Calculated properties

HSE06 predicts that an interstitial Fe atom adjacent to a substitutional Au dopant in c-Si (charge 0, spin 3/2, about Cs symmetry, nucleus: Si with 4 Si at 2.35 to 2.41 Å and 1 Fe at 2.64 Å, 2.64 Å from the atom with the most spin) (remark: the isotropic part lacks core polarization) has a ²⁹Si principal hyperfine coupling constant (smallest in magnitude) of -3.64 MHz, an intermediate-magnitude principal value of the ²⁹Si hyperfine tensor of -3.76 MHz and a largest-magnitude principal component of A(²⁹Si) of -7.37 MHz. HSE06 gives Au on Si's site in 4H-SiC in P63mc (4H polytype, charge 0, spin 3/2, on the hexagonal site of Si, about C3v symmetry, nucleus: Si with 4 C at 1.86 to 1.88 Å, 3.11 Å from the atom with the most spin, mean of 3 alike) (remark: the isotropic part lacks core polarization) a ²⁹Si principal hyperfine coupling constant (smallest in magnitude) of 2.72 MHz, an intermediate-magnitude principal value of the ²⁹Si hyperfine tensor of 3.43 MHz and a largest-magnitude principal component of A(²⁹Si) of 3.56 MHz. HSE06 predicts that Sb at the Hf position in hafnon (HfSiO4) (charge -2, spin 1/2, about D2d symmetry, nucleus: Si with 4 O at 1.61 to 1.65 Å, 3.03 Å from the atom with the most spin, mean of 2 alike) (remark: this charge is never the stable one; the isotropic part lacks core polarization) has a ²⁹Si principal hyperfine coupling constant (smallest in magnitude) of 3.98 MHz, an intermediate-magnitude principal value of the ²⁹Si hyperfine tensor of 4.43 MHz and a largest-magnitude principal component of A(²⁹Si) of 4.57 MHz. HSE06 gives an interstitial Cu atom adjacent to Sn at the Si position in α-quartz SiO2 (charge 0, spin 1/2, about C1 symmetry, nucleus: Si with 4 O at 1.59 to 1.62 Å, 3.21 Å from the atom with the most spin) (remark: this charge is never the stable one; the isotropic part lacks core polarization) a ²⁹Si principal hyperfine coupling constant (smallest in magnitude) of -2.15 MHz, an intermediate-magnitude principal value of the ²⁹Si hyperfine tensor of -2.40 MHz and a largest-magnitude principal component of A(²⁹Si) of -6.06 MHz. HSE06 gives Ir at the Si position in β-Si3N4 in P63/m, #176 (charge -2, spin 1/2, about C1 symmetry, nucleus: Si with 4 N at 1.66 to 1.78 Å, 2.78 Å from the atom with the most spin) (remark: the ground state is unsure; the isotropic part lacks core polarization) a ²⁹Si principal hyperfine coupling constant (smallest in magnitude) of 5.42 MHz, an intermediate-magnitude principal value of the ²⁹Si hyperfine tensor of 10.3 MHz and a largest-magnitude principal component of A(²⁹Si) of 10.9 MHz. HSE06 predicts that a vacant Zr site adjacent to P at the Si position in ZrSiO4 in I41/amd, #141 (charge 0, spin 1/2, about C1 symmetry, nucleus: Si with 4 O at 1.63 Å, 3.46 Å from the atom with the most spin) (remark: this charge is never the stable one; the isotropic part lacks core polarization) has a ²⁹Si principal hyperfine coupling constant (smallest in magnitude) of 0.31 MHz, an intermediate-magnitude principal value of the ²⁹Si hyperfine tensor of 1.43 MHz and a largest-magnitude principal component of A(²⁹Si) of 1.50 MHz. HSE06 predicts that O on As's site next to Si on As's site in zinc-blende GaAs in F-43m (charge -1, spin 1/2, about C1 symmetry, nucleus: Si with 4 Ga at 2.37 to 2.42 Å, part of the defect, 4.53 Å from the atom with the most spin) (remark: this charge is never the stable one; rough, as it's sensitive to the k-mesh; the isotropic part lacks core polarization) has a ²⁹Si principal hyperfine coupling constant (smallest in magnitude) of -2.39 MHz, an intermediate-magnitude principal value of the ²⁹Si hyperfine tensor of -2.46 MHz and a largest-magnitude principal component of A(²⁹Si) of -5.26 MHz. HSE06 predicts that Si at the La position adjacent to F at the O position in hexagonal La2O3 (charge +1, spin 1/2, on the O site with 6 La at a mean 2.73 Å, about C1 symmetry, nucleus: Si with 4 O at 1.65 to 1.68 Å, part of the defect, 3.97 Å from the atom with the most spin) (remark: this charge is never the stable one; the cell is far too small for this state; the isotropic part lacks core polarization) has a ²⁹Si principal hyperfine coupling constant (smallest in magnitude) of -15.0 MHz, an intermediate-magnitude principal value of the ²⁹Si hyperfine tensor of -15.2 MHz and a largest-magnitude principal component of A(²⁹Si) of -16.1 MHz. HSE06 gives Si at the Hf position adjacent to La at the Hf position in HfO2 in Pca21, #29 (charge 0, spin 1/2, about C1 symmetry, nucleus: Si with 4 O at 1.66 to 1.70 Å, part of the defect, 3.01 Å from the atom with the most spin) (remark: a lower, rearranged state exists; the electron may be partly the host's own; the isotropic part lacks core polarization) a ²⁹Si principal hyperfine coupling constant (smallest in magnitude) of 11.3 MHz, an intermediate-magnitude principal value of the ²⁹Si hyperfine tensor of 12.2 MHz and a largest-magnitude principal component of A(²⁹Si) of 12.8 MHz. HSE06 predicts that Si at the Al position adjacent to Mg at the Al position in theta-Al2O3 (charge +1, spin 1/2, on the Al site with 4 O at a mean 1.77 Å and the Al site with 6 O at a mean 1.93 Å, about C1 symmetry, nucleus: Si with 4 O at 1.62 to 1.67 Å, part of the defect, 4.38 Å from the atom with the most spin) (remark: HSE06, which gave the structure, may spread the hole too far; the isotropic part lacks core polarization) has a ²⁹Si principal hyperfine coupling constant (smallest in magnitude) of -0.27 MHz, an intermediate-magnitude principal value of the ²⁹Si hyperfine tensor of 0.37 MHz and a largest-magnitude principal component of A(²⁹Si) of 0.39 MHz. HSE06 predicts that an interstitial Co atom in zinc-blende Si0.5Ge0.5 (an ordered alloy, charge +1, spin 1, about Td symmetry, nucleus: Si with 4 Ge at 2.40 Å, 4.61 Å from the atom with the most spin, mean of 12 alike) (remark: the isotropic part lacks core polarization) has a ²⁹Si principal hyperfine coupling constant (smallest in magnitude) of -3.20 MHz, an intermediate-magnitude principal value of the ²⁹Si hyperfine tensor of -3.33 MHz and a largest-magnitude principal component of A(²⁹Si) of -4.77 MHz. HSE06 predicts that Cr on Si's site in Si2N2O in Cmc21 (charge +1, spin 1/2, about C1 symmetry, nucleus: Si with 1 O at 1.61 Å and 3 N at 1.70 to 1.77 Å, 3.0 Å from the atom with the most spin) (remark: the isotropic part lacks core polarization) has a ²⁹Si principal hyperfine coupling constant (smallest in magnitude) of -22.4 MHz, an intermediate-magnitude principal value of the ²⁹Si hyperfine tensor of -22.8 MHz and a largest-magnitude principal component of A(²⁹Si) of -29.1 MHz.